DFT results

amorphous InGaZnO4 quenched at 3 K/ps, O atom (bonded to 1 In, 1 Ga and 1 Zn; 2.71 Å from the defect) at an O vacancy holding one H (charge +1; as H on metal; the missing O was bonded to 2 In, 1 Ga and 1 Zn; nearest metals Ga at 1.6 Å, Zn at 2.0 Å, In at 2.2 Å, In at 2.6 Å and Zn at 3.3 Å)
functional: DFT-r2SCAN
remark: not checked against measurements; a learned potential made the glass; without the cell's charged background, about 0.2 eV higher per unit of positive charge; with the core hole its sign may differ
ΔEB(O 1s, initial state) with respect to the pristine-film O average: 0.09 eV
initial-state O 1s core-level binding energy shift relative to the same atom in the defect-free structure: 0.30 eV

amorphous In-Ga oxide (In:Ga = 1:1), O atom (bonded to 1 In and 3 Ga; 2.99 Å from the defect) at interstitial H (charge +1; as a hydroxyl; nearest metals Ga at 2.4 Å, In at 2.6 Å, In at 2.6 Å, In at 2.9 Å and In at 3.2 Å)
functional: DFT-r2SCAN
remark: not checked against measurements; a learned potential made the glass; without the cell's charged background, about 0.2 eV higher per unit of positive charge; with the core hole its sign may differ
ΔEB(O 1s, initial state) with respect to the pristine-film O average: 0.11 eV
initial-state O 1s core-level binding energy shift relative to the same atom in the defect-free structure: 0.37 eV

a-In-Zn-O (cation ratio In:Zn = 2:1), O atom (bonded to 4 In; 3.82 Å from the defect) at interstitial H (charge +1; as a hydroxyl; nearest metals In at 2.6 Å, Zn at 2.6 Å, In at 2.7 Å, In at 3.1 Å and In at 3.2 Å)
functional: DFT-r2SCAN
remark: not checked against measurements; a learned potential made the glass; includes a lasting rearrangement of the glass; without the cell's charged background, about 0.2 eV higher per unit of positive charge; with the core hole its sign may differ
ΔEB(O 1s, initial state) with respect to the pristine-film O average: 0.27 eV
initial-state O 1s core-level binding energy shift relative to the same atom in the defect-free structure: -0.01 eV

amorphous In-Ga-Zn oxide (In:Ga:Zn = 1:1:4), O atom (bonded to 2 In and 1 Ga; 3.12 Å from the defect) at interstitial H (charge -1; as H on metal; nearest metals Ga at 1.6 Å, In at 2.2 Å, Zn at 2.5 Å, In at 3.4 Å and Ga at 3.5 Å)
functional: DFT-r2SCAN
remark: not checked against measurements; a learned potential made the glass; usually not the lowest form at this charge; includes a lasting rearrangement of the glass; without the cell's charged background, about 0.2 eV higher per unit of positive charge; with the core hole its sign may differ
ΔEB(O 1s, initial state) with respect to the pristine-film O average: 0.09 eV
initial-state O 1s core-level binding energy shift relative to the same atom in the defect-free structure: 0.42 eV